Computed values

According to MACE-MPA-0+D3(BJ) (machine-learned potential), YLuSi<sub>2</sub>O<sub>7</sub> (C2) (+2% uniaxial deformation along [001]) has an average volume per atom of 12.9 Å3/atom.
According to DFT-PBEsol, LiHP<sub>2</sub>O<sub>6</sub> (R32) has an average volume per atom of 6.8 Å3/atom.